Simulation summary

Crystal; System; Theory; Remark; EB of occupied level 2 (numbered from the HOMO, degenerate levels grouped) [eV]; EB of occupied level 3 (numbered from the HOMO, degenerate levels grouped) [eV]; EB of occupied level 4 (numbered from the HOMO, degenerate levels grouped) [eV]; EB of occupied level 5 (numbered from the HOMO, degenerate levels grouped) [eV]; EB of occupied level 6 (numbered from the HOMO, degenerate levels grouped) [eV]; EB of occupied level 7 (numbered from the HOMO, degenerate levels grouped) [eV]
gaseous SnH2(NH2)2; name: diamidodihydridotin; G0W0@ωB97X-D3(BJ)//ωB97X-D3(BJ); not checked against measurements; 10.5; 12.0; 12.1; 13.4; 16.2; 17.1
gaseous ZnMePh; name: methyl(phenyl)zinc; G0W0@ωB97X-D3(BJ)//ωB97X-D3(BJ); not checked against measurements; 9.5; 11.2; 11.9; 12.4; 13.4; 13.5
gaseous GaCl2(OCH2CF3); name: dichloro(2,2,2-trifluoroethoxo)gallium; G0W0@ωB97X-D3(BJ)//ωB97X-D3(BJ); not checked against measurements; 12.0; 12.2; 12.7; 12.8; 13.6; 15.0
gaseous Sn(NMe2)4; name: tetrakis(dimethylamido)tin (TDMASn); G0W0@ωB97X-D3(BJ)//ωB97X-D3(BJ); not checked against measurements; 8.5; 9.1; 10.8; 11.5; 12.9; 13.5
gaseous AlF2(NH2); name: amidodifluoroaluminium; G0W0@ωB97X-D3(BJ)//ωB97X-D3(BJ); not checked against measurements; 14.8; 15.1; 15.6; 15.8; 16.2; 17.3
gaseous Sn(OH)2; name: dihydroxotin; G0W0@ωB97X-D3(BJ)//ωB97X-D3(BJ); not checked against measurements; 11.1; 11.8; 12.0; 13.4; 16.0; 17.2
gaseous Ga(C5Me5)Me2; name: dimethyl(pentamethylcyclopentadienyl)gallium; G0W0@ωB97X-D3(BJ)//ωB97X-D3(BJ); not checked against measurements; 9.6; 10.7; 11.4; 12.2; 13.3; 13.7
gaseous MgH(iPr); name: hydrido(isopropyl)magnesium; G0W0@ωB97X-D3(BJ)//ωB97X-D3(BJ); not checked against measurements; 10.6; 11.8; 11.8; 13.4; 13.8; 14.7
gaseous AlMe2(nPr); name: dimethyl(propyl)aluminium; G0W0@ωB97X-D3(BJ)//ωB97X-D3(BJ); not checked against measurements; 10.1; 12.0; 12.0; 12.6; 13.1; 13.6
gaseous SnMe2(OH)2; name: dihydroxodimethyltin; G0W0@ωB97X-D3(BJ)//ωB97X-D3(BJ); not checked against measurements; 11.1; 12.1; 13.9; 14.5; 14.7; 16.1
gaseous SbH(iPr)2; name: hydridodiisopropylantimony; G0W0@ωB97X-D3(BJ)//ωB97X-D3(BJ); not checked against measurements; 9.6; 10.7; 12.3; 13.8; 14.1; 14.5
gaseous ZnCl(acac); name: (acetylacetonato)chlorozinc; G0W0@ωB97X-D3(BJ)//ωB97X-D3(BJ); not checked against measurements; 10.3; 10.9; 10.9; 11.9; 12.2; 12.9